Relaxed structures from a DFT study of AlEt3 adsorbed on hydroxylated bixbyite In2O3(111), with 3.4 bridging OH per nm²

They can include metastable forms and reference structures, such as a clean host or a free molecule. Learned potentials proposed many of the starting structures, and made any amorphous part.

A slab (AlC6H27In48O78), relaxed in r2SCAN+rVV10 with the first 49 atoms held:
160
Lattice="14.3236 0 0 -7.1618 12.4046 0 0 0 32" pbc="T T F"
H 4.276 0.312 5.001
H 11.913 3.546 5
H 5.291 8.563 5
H 0.086 6.326 5.257
H -1.729 9.163 5.256
H 1.632 9.319 5.257
O 4.125 0.157 5.938
O 12.12 3.493 5.937
O 5.232 8.755 5.94
O -0.043 6.332 6.211
O 1.694 9.202 6.211
O -1.659 9.272 6.21
O 3.449 5.996 6.622
O -3.696 6.417 6.621
O 0.241 12.394 6.621
O 8.838 3.029 6.812
O 5.363 3.233 6.812
O 7.277 6.14 6.812
O 10.528 0.131 6.859
O 2.008 3.218 6.858
O 8.942 9.053 6.859
In -1.904 5.331 7.169
In 3.492 8.091 7.17
In -1.595 11.385 7.169
In 3.666 1.933 7.328
In 7.031 1.986 7.265
In 10.812 2.209 7.328
In 9.084 5.096 7.264
In 5.364 5.319 7.264
In 7 8.26 7.328
In -0.003 8.269 7.389
In 1.7 5.216 7.525
In -3.497 8.32 7.525
In 1.79 11.269 7.525
In 0.347 2.245 7.673
In -5.394 10.978 7.673
In 5.04 11.583 7.672
O 1.87 0.644 7.817
O 12.826 1.298 7.816
O 6.782 10.46 7.818
O -0.257 4.351 8.133
O 3.517 10.007 8.134
O -3.268 10.448 8.133
O 5.279 0.783 8.196
O 11.002 4.181 8.196
O 5.197 7.437 8.195
O -1.653 7.294 8.305
O 1.667 7.327 8.305
O -0.021 10.185 8.306
O 7.307 2.241 9.33
O 5.445 4.945 9.328
O 8.713 5.21 9.323
O 10.552 1.842 9.518
O 3.481 2.339 9.528
O 7.451 8.216 9.519
O 1.944 4.882 9.687
O -3.901 8.282 9.694
O 1.944 11.648 9.69
O 0.291 2.021 9.842
O 5.258 11.647 9.845
O -5.546 11.135 9.852
In 2.056 0.871 10.16
In 5.412 1.288 10.208
In 12.537 1.346 10.161
In 10.502 4.046 10.203
In 5.561 7.069 10.205
In 6.887 10.182 10.163
In 0.002 4.137 10.31
In -3.566 10.328 10.321
In 3.566 10.333 10.313
In 7.158 4.138 10.365
In 8.762 1.205 10.453
In 3.815 4.22 10.465
In 1.784 6.932 10.459
In 8.903 6.986 10.459
In -2.058 7.383 10.458
In 0.255 10.495 10.458
O -0.286 6.244 10.767
O 1.876 9.033 10.788
O -1.602 9.533 10.797
O -1.932 3.384 10.944
O 5.189 9.035 10.936
O -3.259 12.382 10.968
O 10.829 5.921 11.122
O 3.76 6.424 11.134
O 6.857 0.054 11.167
O 5.595 3.049 11.371
O 8.884 3.325 11.367
O 6.996 6.036 11.375
O 12.651 0.941 12.302
O 1.635 0.991 12.294
O 7.186 10.479 12.294
O 9.166 0.851 12.444
O 0.27 3.944 12.484
O 3.328 4.073 12.47
O 9.03 7.497 12.456
O -3.823 10.204 12.526
O 3.607 10.658 12.477
O 1.482 6.994 12.809
O -1.872 7.582 12.752
O 0.338 10.242 12.797
In -0.342 6.022 12.955
In 2.094 9.104 12.974
In -1.748 9.635 13.002
In -1.687 3.055 13.109
In 5.358 9.406 13.099
In -3.73 12.339 13.1
In 7.152 12.401 13.199
In 7.389 0.02 13.319
In 3.496 6.059 13.332
In 10.651 6.331 13.32
In 10.867 0.175 13.45
In 8.979 2.956 13.441
In 5.239 3.167 13.443
In 1.892 2.934 13.465
In 7.285 6.291 13.45
In 8.753 9.297 13.467
O -2.001 5.048 13.778
O 3.779 8.145 13.77
O 7.063 2.109 13.856
O 8.956 5.044 13.872
O 5.472 5.233 13.885
O -1.803 11.618 13.941
O 3.684 1.818 14.017
O 10.9 2.267 14.034
O 6.91 8.301 14.027
O -5.529 11.415 14.347
O 0.033 1.941 14.395
O 5.471 11.45 14.389
O 1.992 11.856 14.639
O 2.174 4.781 14.694
O -4.129 8.089 14.667
H -1.334 8.479 15.026
H -0.097 1.941 15.349
H 1.089 9.612 15.262
H 5.54 11.329 15.342
H -5.36 11.5 15.296
H 2.328 4.764 15.643
H -4.014 8.095 15.621
H 1.906 11.921 15.595
Al -1.727 11.166 15.748
C -1.015 9.241 15.76
H 0.823 8.03 16.024
C 0.492 9.074 16.008
H 7.421 0.469 16.083
H 5.244 1.779 16.182
H -4.173 10.364 16.197
H -4.02 12.107 16.524
H -1.556 8.876 16.648
C -3.521 11.131 16.637
C 6.57 0.115 16.676
H 0.78 9.518 16.964
C 5.75 1.36 17.057
H 6.365 2.154 17.491
H -0.142 12.085 17.581
H 4.967 1.123 17.781
C -3.37 10.825 18.137
H -2.935 9.834 18.296
H -2.705 11.54 18.628
H -4.32 10.843 18.681

A slab (AlC6H27In48O78), relaxed in r2SCAN+rVV10 with the first 49 atoms held:
160
Lattice="14.3236 0 0 -7.1618 12.4046 0 0 0 32" pbc="T T F"
H 4.276 0.312 5.001
H 11.913 3.546 5
H 5.291 8.563 5
H 0.086 6.326 5.257
H -1.729 9.163 5.256
H 1.632 9.319 5.257
O 4.125 0.157 5.938
O 12.12 3.493 5.937
O 5.232 8.755 5.94
O -0.043 6.332 6.211
O 1.694 9.202 6.211
O -1.659 9.272 6.21
O 3.449 5.996 6.622
O -3.696 6.417 6.621
O 0.241 12.394 6.621
O 8.838 3.029 6.812
O 5.363 3.233 6.812
O 7.277 6.14 6.812
O 10.528 0.131 6.859
O 2.008 3.218 6.858
O 8.942 9.053 6.859
In -1.904 5.331 7.169
In 3.492 8.091 7.17
In -1.595 11.385 7.169
In 3.666 1.933 7.328
In 7.031 1.986 7.265
In 10.812 2.209 7.328
In 9.084 5.096 7.264
In 5.364 5.319 7.264
In 7 8.26 7.328
In -0.003 8.269 7.389
In 1.7 5.216 7.525
In -3.497 8.32 7.525
In 1.79 11.269 7.525
In 0.347 2.245 7.673
In -5.394 10.978 7.673
In 5.04 11.583 7.672
O 1.87 0.644 7.817
O 12.826 1.298 7.816
O 6.782 10.46 7.818
O -0.257 4.351 8.133
O 3.517 10.007 8.134
O -3.268 10.448 8.133
O 5.279 0.783 8.196
O 11.002 4.181 8.196
O 5.197 7.437 8.195
O -1.653 7.294 8.305
O 1.667 7.327 8.305
O -0.021 10.185 8.306
O 7.303 2.249 9.326
O 5.44 4.944 9.326
O 8.707 5.211 9.318
O 10.555 1.842 9.511
O 3.479 2.335 9.53
O 7.446 8.219 9.514
O 1.941 4.88 9.687
O -3.896 8.292 9.697
O 1.942 11.645 9.687
O 0.292 2.017 9.844
O 5.257 11.647 9.846
O -5.537 11.128 9.86
In 2.056 0.865 10.162
In 5.411 1.289 10.206
In 12.537 1.345 10.159
In 10.502 4.047 10.199
In 5.556 7.071 10.203
In 6.887 10.183 10.161
In -0.001 4.136 10.307
In -3.55 10.327 10.348
In 3.562 10.336 10.312
In 8.762 1.207 10.432
In 7.154 4.141 10.363
In 8.902 6.99 10.439
In 3.811 4.219 10.463
In 1.777 6.93 10.457
In -2.058 7.396 10.47
In 0.245 10.492 10.465
O -0.295 6.241 10.761
O 1.869 9.035 10.785
O -1.934 3.38 10.943
O 5.184 9.037 10.936
O -1.601 9.534 10.851
O -3.258 12.381 10.976
O 10.825 5.922 11.111
O 3.758 6.426 11.13
O 6.868 0.061 11.15
O 5.591 3.048 11.371
O 8.883 3.335 11.358
O 6.989 6.037 11.368
O 12.653 0.941 12.302
O 1.64 0.986 12.302
O 7.183 10.476 12.29
O 9.185 0.868 12.416
O 9.023 7.515 12.423
O 0.266 3.941 12.482
O 3.323 4.074 12.467
O 3.599 10.661 12.481
O -3.792 10.215 12.595
O 1.476 6.984 12.782
O -1.895 7.566 12.761
O 0.352 10.254 12.823
In -0.357 6.016 12.946
In 2.09 9.101 12.964
In -1.687 3.052 13.108
In 5.349 9.408 13.097
In -1.725 9.621 13.116
In -3.718 12.358 13.108
In 7.151 12.397 13.199
In 7.416 0.046 13.293
In 3.489 6.06 13.323
In 10.633 6.322 13.3
In 10.868 0.183 13.444
In 8.988 2.969 13.428
In 5.236 3.172 13.441
In 7.275 6.296 13.438
In 1.887 2.94 13.468
In 8.742 9.292 13.462
O -2.013 5.038 13.775
O 3.765 8.146 13.773
O 7.076 2.134 13.851
O 8.944 5.052 13.866
O 5.463 5.239 13.883
O -1.746 11.754 13.929
O 3.676 1.837 14.033
O 10.9 2.273 14.037
O 6.895 8.298 14.024
O 0.032 1.938 14.397
O -5.557 11.391 14.359
O 5.466 11.448 14.386
O 2.159 4.795 14.689
O -4.259 7.998 14.723
O 1.992 11.929 14.657
H 0.311 8.014 14.765
H -2.087 8.3 15.251
H 5.529 11.326 15.339
H -5.434 11.483 15.311
H -0.101 1.942 15.351
C -1.41 9.104 15.549
H 2.313 4.781 15.638
H -4.466 7.792 15.639
H 1.9 12.187 15.579
C 0.03 8.582 15.66
Al -1.733 11.203 15.67
H 0.763 9.385 15.769
H 3.149 0.006 16.076
H 7.406 1.407 16.191
H -4.674 9.871 16.437
H 0.165 7.896 16.501
H -1.79 9.282 16.575
C -3.423 11.672 16.636
H 0.706 11.323 16.706
C -0.268 11.789 16.876
C 7.044 0.898 17.089
C -4.31 10.557 17.209
H 6.081 1.362 17.322
H -3.047 12.265 17.481
H -5.182 10.93 17.759
H -0.605 11.341 17.827
H 7.723 1.148 17.912
H -3.748 9.936 17.913

A slab (AlC6H27In48O78), relaxed in r2SCAN+rVV10 with the first 49 atoms held:
160
Lattice="14.3236 0 0 -7.1618 12.4046 0 0 0 32" pbc="T T F"
H 4.276 0.312 5.001
H 11.913 3.546 5
H 5.291 8.563 5
H 0.086 6.326 5.257
H -1.729 9.163 5.256
H 1.632 9.319 5.257
O 4.125 0.157 5.938
O 12.12 3.493 5.937
O 5.232 8.755 5.94
O -0.043 6.332 6.211
O 1.694 9.202 6.211
O -1.659 9.272 6.21
O 3.449 5.996 6.622
O -3.696 6.417 6.621
O 0.241 12.394 6.621
O 8.838 3.029 6.812
O 5.363 3.233 6.812
O 7.277 6.14 6.812
O 10.528 0.131 6.859
O 2.008 3.218 6.858
O 8.942 9.053 6.859
In -1.904 5.331 7.169
In 3.492 8.091 7.17
In -1.595 11.385 7.169
In 3.666 1.933 7.328
In 7.031 1.986 7.265
In 10.812 2.209 7.328
In 9.084 5.096 7.264
In 5.364 5.319 7.264
In 7 8.26 7.328
In -0.003 8.269 7.389
In 1.7 5.216 7.525
In -3.497 8.32 7.525
In 1.79 11.269 7.525
In 0.347 2.245 7.673
In -5.394 10.978 7.673
In 5.04 11.583 7.672
O 1.87 0.644 7.817
O 12.826 1.298 7.816
O 6.782 10.46 7.818
O -0.257 4.351 8.133
O 3.517 10.007 8.134
O -3.268 10.448 8.133
O 5.279 0.783 8.196
O 11.002 4.181 8.196
O 5.197 7.437 8.195
O -1.653 7.294 8.305
O 1.667 7.327 8.305
O -0.021 10.185 8.306
O 7.306 2.241 9.33
O 5.445 4.945 9.327
O 8.712 5.209 9.323
O 10.552 1.841 9.518
O 3.481 2.338 9.528
O 7.45 8.216 9.52
O 1.944 4.882 9.687
O -3.902 8.281 9.693
O 1.944 11.648 9.691
O 0.291 2.02 9.842
O 5.258 11.646 9.845
O -5.547 11.135 9.852
In 2.056 0.871 10.16
In 5.412 1.288 10.208
In 12.537 1.346 10.161
In 10.501 4.045 10.203
In 5.561 7.069 10.205
In 6.886 10.182 10.163
In 0.003 4.137 10.309
In -3.566 10.328 10.32
In 3.566 10.333 10.313
In 7.158 4.138 10.365
In 8.762 1.205 10.453
In 3.815 4.219 10.465
In 1.784 6.931 10.458
In 8.902 6.986 10.459
In -2.058 7.382 10.458
In 0.256 10.494 10.458
O -0.286 6.243 10.767
O 1.876 9.032 10.788
O -1.602 9.532 10.796
O -1.933 3.383 10.944
O 5.189 9.035 10.936
O -3.259 12.382 10.969
O 10.829 5.921 11.122
O 3.76 6.424 11.134
O 6.857 0.054 11.167
O 5.594 3.048 11.371
O 8.884 3.325 11.367
O 6.995 6.036 11.375
O 12.651 0.941 12.302
O 1.635 0.991 12.294
O 7.186 10.478 12.294
O 9.166 0.851 12.443
O 0.271 3.943 12.484
O 3.327 4.072 12.47
O 9.029 7.497 12.456
O -3.824 10.204 12.526
O 3.606 10.658 12.479
O -1.872 7.58 12.75
O 1.482 6.993 12.809
O 0.339 10.242 12.797
In -0.342 6.021 12.954
In 2.093 9.102 12.974
In -1.748 9.633 13
In -1.687 3.054 13.109
In 5.358 9.405 13.099
In -3.73 12.338 13.1
In 7.152 12.4 13.199
In 7.388 0.02 13.319
In 3.496 6.058 13.332
In 10.65 6.33 13.319
In 10.866 0.175 13.45
In 8.979 2.955 13.441
In 5.238 3.167 13.443
In 7.285 6.29 13.45
In 1.892 2.932 13.465
In 8.754 9.296 13.467
O -2.001 5.048 13.778
O 3.779 8.144 13.77
O 7.063 2.108 13.857
O 8.956 5.043 13.872
O 5.472 5.233 13.885
O -1.803 11.614 13.942
O 3.684 1.817 14.017
O 10.9 2.267 14.034
O 6.91 8.3 14.028
O -5.528 11.414 14.347
O 0.033 1.94 14.395
O 5.47 11.45 14.389
O 1.989 11.864 14.642
O 2.174 4.78 14.694
O -4.126 8.088 14.666
H -1.312 8.471 15.016
H -0.097 1.941 15.35
H 1.103 9.624 15.258
H 5.539 11.329 15.342
H -5.359 11.497 15.297
H 2.324 4.764 15.643
H -4.011 8.093 15.62
H 1.902 11.934 15.597
Al -1.725 11.154 15.747
C -0.999 9.233 15.752
H 0.848 8.034 16.009
C 0.509 9.076 16
H 7.405 0.475 16.087
H 5.214 1.759 16.198
H -4.172 10.341 16.183
H -4.021 12.079 16.536
H -1.537 8.861 16.639
C -3.521 11.102 16.634
C 6.56 0.107 16.681
H 0.794 9.515 16.959
C 5.725 1.341 17.07
H 6.331 2.139 17.509
H -0.146 12.078 17.582
H 4.945 1.089 17.794
C -3.369 10.773 18.129
H -2.937 9.778 18.272
H -2.702 11.478 18.63
H -4.318 10.785 18.673

A slab (AlC6H27In48O78), relaxed in r2SCAN+rVV10 with the first 49 atoms held:
160
Lattice="14.3236 0 0 -7.1618 12.4046 0 0 0 32" pbc="T T F"
H 4.276 0.312 5.001
H 11.913 3.546 5
H 5.291 8.563 5
H 0.086 6.326 5.257
H -1.729 9.163 5.256
H 1.632 9.319 5.257
O 4.125 0.157 5.938
O 12.12 3.493 5.937
O 5.232 8.755 5.94
O -0.043 6.332 6.211
O 1.694 9.202 6.211
O -1.659 9.272 6.21
O 3.449 5.996 6.622
O -3.696 6.417 6.621
O 0.241 12.394 6.621
O 8.838 3.029 6.812
O 5.363 3.233 6.812
O 7.277 6.14 6.812
O 10.528 0.131 6.859
O 2.008 3.218 6.858
O 8.942 9.053 6.859
In -1.904 5.331 7.169
In 3.492 8.091 7.17
In -1.595 11.385 7.169
In 3.666 1.933 7.328
In 7.031 1.986 7.265
In 10.812 2.209 7.328
In 9.084 5.096 7.264
In 5.364 5.319 7.264
In 7 8.26 7.328
In -0.003 8.269 7.389
In 1.7 5.216 7.525
In -3.497 8.32 7.525
In 1.79 11.269 7.525
In 0.347 2.245 7.673
In -5.394 10.978 7.673
In 5.04 11.583 7.672
O 1.87 0.644 7.817
O 12.826 1.298 7.816
O 6.782 10.46 7.818
O -0.257 4.351 8.133
O 3.517 10.007 8.134
O -3.268 10.448 8.133
O 5.279 0.783 8.196
O 11.002 4.181 8.196
O 5.197 7.437 8.195
O -1.653 7.294 8.305
O 1.667 7.327 8.305
O -0.021 10.185 8.306
O 7.313 2.246 9.325
O 5.455 4.947 9.328
O 8.72 5.222 9.332
O 10.556 1.841 9.523
O 3.481 2.345 9.521
O 7.447 8.211 9.528
O 1.94 4.881 9.688
O -3.912 8.281 9.698
O 1.959 11.648 9.684
O 0.291 2.022 9.846
O 5.269 11.643 9.848
O -5.56 11.139 9.852
In 2.06 0.875 10.168
In 5.42 1.284 10.206
In 12.538 1.346 10.169
In 10.502 4.057 10.209
In 5.563 7.066 10.206
In 6.892 10.18 10.164
In 0.002 4.137 10.313
In -3.571 10.336 10.308
In 3.572 10.339 10.303
In 7.164 4.135 10.366
In 8.763 1.2 10.46
In 3.82 4.217 10.457
In 1.783 6.926 10.451
In 8.895 6.994 10.487
In -2.059 7.395 10.457
In 0.268 10.492 10.453
O -0.297 6.249 10.775
O 1.892 9.027 10.765
O -1.598 9.528 10.768
O 5.197 9.04 10.943
O -3.26 12.385 10.944
O -1.936 3.392 10.95
O 6.881 0.05 11.132
O 10.818 5.95 11.148
O 3.761 6.421 11.118
O 5.601 3.044 11.371
O 8.889 3.315 11.362
O 6.991 6.032 11.393
O 12.669 0.931 12.305
O 1.659 0.976 12.305
O 7.194 10.432 12.334
O 9.141 0.84 12.463
O 0.275 3.943 12.488
O 3.33 4.072 12.459
O 8.945 7.496 12.513
O -3.856 10.192 12.476
O 3.598 10.677 12.471
O 1.49 6.985 12.802
O -1.865 7.623 12.801
O 0.37 10.204 12.798
In 2.107 9.092 12.942
In -0.341 6.029 12.957
In -1.755 9.688 12.952
In -1.677 3.049 13.113
In 5.339 9.459 13.083
In -3.657 12.349 13.112
In -7.146 12.396 13.209
In 7.336 0.005 13.332
In 3.499 6.051 13.314
In -3.661 6.352 13.334
In 8.982 2.923 13.437
In 5.242 3.164 13.446
In 10.847 0.175 13.47
In 1.902 2.932 13.469
In 7.312 6.233 13.477
In 8.799 9.329 13.489
O 3.806 8.142 13.703
O 9.007 5.013 13.828
O -1.995 5.054 13.77
O -1.774 11.612 13.771
O 7.06 2.122 13.875
O 5.476 5.243 13.873
O 3.687 1.843 14.033
O 10.913 2.257 14.033
O 6.863 8.313 14.181
O 0.045 1.933 14.399
O -5.457 11.42 14.361
O 5.477 11.452 14.375
O 2.194 4.792 14.689
O -4.091 8.132 14.696
O 1.937 11.896 14.677
H 5.509 11.276 15.324
H -5.468 11.436 15.328
H -0.084 1.925 15.354
H 2.361 4.783 15.636
H -4.291 7.959 15.623
H 1.895 11.912 15.637
H 3.824 9.82 15.728
H 8.426 6.043 15.836
Al 6.744 8.179 16.04
H 6.156 4.942 16.278
H 4.277 7.439 16.278
C 7.693 6.471 16.534
H -5.517 9.792 16.521
H 7.319 10.726 16.452
C 4.114 9.538 16.746
C 4.887 8.215 16.758
C 7.741 9.768 16.802
C 6.81 5.329 17.064
H 4.709 10.362 17.165
H 3.186 9.509 17.329
H 8.338 6.826 17.357
H 7.395 4.489 17.452
H 4.993 7.885 17.803
H 6.157 5.673 17.87
C 7.651 9.736 18.337
H 8.075 8.81 18.737
H 6.611 9.772 18.671
H 8.178 10.564 18.822

A slab (AlC6H27In48O78), relaxed in r2SCAN+rVV10 with the first 49 atoms held:
160
Lattice="14.3236 0 0 -7.1618 12.4046 0 0 0 32" pbc="T T F"
H 4.276 0.312 5.001
H 11.913 3.546 5
H 5.291 8.563 5
H 0.086 6.326 5.257
H -1.729 9.163 5.256
H 1.632 9.319 5.257
O 4.125 0.157 5.938
O 12.12 3.493 5.937
O 5.232 8.755 5.94
O -0.043 6.332 6.211
O 1.694 9.202 6.211
O -1.659 9.272 6.21
O 3.449 5.996 6.622
O -3.696 6.417 6.621
O 0.241 12.394 6.621
O 8.838 3.029 6.812
O 5.363 3.233 6.812
O 7.277 6.14 6.812
O 10.528 0.131 6.859
O 2.008 3.218 6.858
O 8.942 9.053 6.859
In -1.904 5.331 7.169
In 3.492 8.091 7.17
In -1.595 11.385 7.169
In 3.666 1.933 7.328
In 7.031 1.986 7.265
In 10.812 2.209 7.328
In 9.084 5.096 7.264
In 5.364 5.319 7.264
In 7 8.26 7.328
In -0.003 8.269 7.389
In 1.7 5.216 7.525
In -3.497 8.32 7.525
In 1.79 11.269 7.525
In 0.347 2.245 7.673
In -5.394 10.978 7.673
In 5.04 11.583 7.672
O 1.87 0.644 7.817
O 12.826 1.298 7.816
O 6.782 10.46 7.818
O -0.257 4.351 8.133
O 3.517 10.007 8.134
O -3.268 10.448 8.133
O 5.279 0.783 8.196
O 11.002 4.181 8.196
O 5.197 7.437 8.195
O -1.653 7.294 8.305
O 1.667 7.327 8.305
O -0.021 10.185 8.306
O 7.277 2.264 9.356
O 5.441 4.958 9.364
O 8.701 5.227 9.358
O 10.551 1.851 9.545
O 3.482 2.356 9.569
O 7.448 8.184 9.555
O 1.948 4.881 9.728
O -3.9 8.275 9.7
O 1.951 11.647 9.701
O -5.551 11.113 9.848
O 0.295 2.029 9.859
O 5.268 11.641 9.859
In 2.058 0.84 10.108
In 6.89 10.179 10.144
In 5.412 1.29 10.205
In 12.54 1.345 10.169
In 10.499 4.049 10.21
In 5.602 7.068 10.199
In -0.012 4.146 10.305
In -3.552 10.327 10.291
In 3.568 10.336 10.299
In 7.148 4.147 10.399
In 1.772 6.954 10.398
In -2.04 7.395 10.444
In 8.752 1.203 10.469
In 3.806 4.22 10.529
In 8.927 6.994 10.483
In 0.261 10.5 10.451
O -0.253 6.271 10.817
O 1.892 9.014 10.828
O -1.588 9.52 10.787
O -3.256 12.374 10.939
O -1.929 3.4 10.979
O 5.195 9.03 10.95
O 3.753 6.431 11.101
O 6.872 0.068 11.156
O 10.846 5.943 11.152
O 5.521 3.076 11.434
O 8.873 3.323 11.381
O 6.908 5.997 11.531
O 1.637 0.881 12.246
O 12.661 0.936 12.325
O 7.214 10.434 12.322
O 9.125 0.857 12.492
O 0.31 3.948 12.518
O 8.981 7.494 12.511
O -3.842 10.168 12.473
O 3.604 10.696 12.474
O 3.324 4.196 12.741
O -1.846 7.612 12.817
O 0.36 10.226 12.814
In -0.334 6.053 12.977
O 1.515 6.997 13.043
In 2.107 9.155 13.004
In -1.741 9.676 12.972
In -1.694 3.046 13.133
In 5.369 9.507 13.063
In -3.655 12.276 13.086
In 3.543 6.242 13.187
In 7.147 12.365 13.213
In 1.861 2.745 13.259
In -3.596 6.338 13.333
In 0.171 12.396 13.347
In 9.005 2.911 13.445
In 10.841 0.178 13.483
In 5.223 3.032 13.493
In 7.49 6.273 13.538
In 8.823 9.336 13.484
O -1.95 5.039 13.818
O 3.86 8.215 13.764
O -1.781 11.608 13.805
O 7.062 2.124 13.95
O 9.112 4.983 13.862
O 3.612 1.789 14.017
O 10.918 2.239 14.088
O 5.506 5.219 14.073
O 6.894 8.408 14.208
O 0.088 1.901 14.398
O -5.462 11.406 14.388
O 5.47 11.434 14.416
O -4.074 8.117 14.688
O 1.951 11.828 14.695
H 5.554 5.378 15.03
H -5.394 11.488 15.347
H 0.029 1.888 15.36
H 5.54 11.301 15.369
H -4.21 7.973 15.63
H 1.9 11.939 15.649
O 7.374 6.461 15.8
H 3.766 6.731 15.836
Al 6.783 8.156 16.004
H 7.648 4.494 16.318
H 9.89 5.514 16.264
H 4.39 9.005 16.546
H -5.332 9.538 16.577
H 7.215 11.354 16.563
C 7.799 5.49 16.751
C 4.162 6.889 16.846
C 5.007 8.166 16.895
C 8.007 9.36 17.03
C 9.254 5.661 17.137
H 4.74 5.998 17.121
C 7.382 10.705 17.432
H 3.293 6.917 17.511
H 7.158 5.565 17.64
H 9.429 6.654 17.558
H 9.533 4.922 17.892
H 6.407 10.568 17.907
H 5.219 8.397 17.95
H 8.235 8.81 17.956
H -6.326 11.281 18.132

A slab (AlC6H27In48O78), relaxed in r2SCAN+rVV10 with the first 49 atoms held:
160
Lattice="14.3236 0 0 -7.1618 12.4046 0 0 0 32" pbc="T T F"
H 4.276 0.312 5.001
H 11.913 3.546 5
H 5.291 8.563 5
H 0.086 6.326 5.257
H -1.729 9.163 5.256
H 1.632 9.319 5.257
O 4.125 0.157 5.938
O 12.12 3.493 5.937
O 5.232 8.755 5.94
O -0.043 6.332 6.211
O 1.694 9.202 6.211
O -1.659 9.272 6.21
O 3.449 5.996 6.622
O -3.696 6.417 6.621
O 0.241 12.394 6.621
O 8.838 3.029 6.812
O 5.363 3.233 6.812
O 7.277 6.14 6.812
O 10.528 0.131 6.859
O 2.008 3.218 6.858
O 8.942 9.053 6.859
In -1.904 5.331 7.169
In 3.492 8.091 7.17
In -1.595 11.385 7.169
In 3.666 1.933 7.328
In 7.031 1.986 7.265
In 10.812 2.209 7.328
In 9.084 5.096 7.264
In 5.364 5.319 7.264
In 7 8.26 7.328
In -0.003 8.269 7.389
In 1.7 5.216 7.525
In -3.497 8.32 7.525
In 1.79 11.269 7.525
In 0.347 2.245 7.673
In -5.394 10.978 7.673
In 5.04 11.583 7.672
O 1.87 0.644 7.817
O 12.826 1.298 7.816
O 6.782 10.46 7.818
O -0.257 4.351 8.133
O 3.517 10.007 8.134
O -3.268 10.448 8.133
O 5.279 0.783 8.196
O 11.002 4.181 8.196
O 5.197 7.437 8.195
O -1.653 7.294 8.305
O 1.667 7.327 8.305
O -0.021 10.185 8.306
O 7.29 2.265 9.362
O 5.422 4.958 9.366
O 8.713 5.21 9.356
O 10.537 1.869 9.562
O 3.483 2.36 9.582
O 7.449 8.185 9.565
O 1.956 4.883 9.736
O -3.906 8.259 9.704
O 1.948 11.638 9.693
O -5.557 11.116 9.84
O 0.291 2.031 9.86
O 5.261 11.651 9.858
In 2.054 0.841 10.109
In 6.883 10.181 10.145
In 5.396 1.293 10.213
In 12.538 1.347 10.171
In 10.504 4.053 10.211
In 5.57 7.074 10.2
In -0.006 4.145 10.3
In -3.569 10.321 10.284
In 3.572 10.335 10.3
In 8.744 1.179 10.441
In 7.135 4.145 10.382
In 1.788 6.949 10.422
In -2.031 7.393 10.428
In 0.252 10.486 10.444
In 8.921 6.979 10.489
In 3.807 4.224 10.566
O -0.258 6.257 10.803
O 1.889 9.021 10.813
O -1.603 9.517 10.785
O 5.188 9.031 10.949
O -3.265 12.365 10.937
O -1.927 3.4 10.981
O 6.861 0.058 11.142
O 10.867 5.936 11.166
O 3.761 6.424 11.173
O 5.541 3.072 11.447
O 8.871 3.419 11.447
O 6.946 6.014 11.462
O 1.614 0.89 12.242
O 12.637 0.951 12.342
O 7.198 10.464 12.303
O -3.894 10.144 12.448
O 9.127 0.822 12.451
O 0.294 3.951 12.537
O 3.614 10.696 12.469
O 9.032 7.366 12.568
O 3.327 4.178 12.74
O -1.799 7.617 12.807
O 0.345 10.218 12.81
In -0.329 6.035 12.962
O 1.487 7.02 12.974
In 2.108 9.164 12.985
In -1.778 9.674 12.968
In -1.71 3.05 13.129
In 5.382 9.462 13.09
In -3.689 12.258 13.073
In 7.135 12.369 13.216
In 1.868 2.746 13.271
In 3.473 6.223 13.302
In -3.535 6.429 13.326
In 0.141 12.359 13.328
In 8.951 2.792 13.409
In 10.844 0.162 13.476
In 5.228 3.067 13.523
In 7.296 6.36 13.476
In 8.763 9.301 13.461
O -1.996 5.054 13.828
O 3.819 8.245 13.8
O -1.815 11.587 13.802
O 7.047 2.06 13.94
O 3.622 1.764 13.973
O 10.872 2.259 14.084
O 6.931 8.335 14.072
O 8.94 4.995 14.228
O 5.656 5.143 14.158
O 0.077 1.912 14.401
O -5.489 11.396 14.396
O 5.468 11.435 14.423
O -3.965 8.253 14.641
O 1.934 11.87 14.686
H -5.382 11.527 15.346
H 0.03 1.907 15.365
O 3.343 5.751 15.446
H 5.548 11.274 15.37
H -3.895 8.243 15.599
H 1.875 11.975 15.64
C 8.928 4.689 15.652
H 9.497 3.764 15.808
Al 5.052 5.237 15.88
H 3.042 6.559 15.877
H 7.893 4.496 15.955
H 4.344 2.691 16.119
H 10.594 5.909 16.262
H 4.691 8.324 16.27
H 9.009 6.723 16.376
H 6.826 7.024 16.418
H 6.818 2.419 16.472
C 9.536 5.776 16.505
C 4.903 3.434 16.703
C 5.932 6.66 16.941
C 5.031 7.876 17.209
C 6.168 2.779 17.274
H 4.216 3.669 17.534
H 9.464 5.49 17.557
H 4.138 7.601 17.782
H 5.535 8.662 17.784
H 5.942 1.918 17.913
H 6.749 3.481 17.881
H 6.297 6.254 17.894
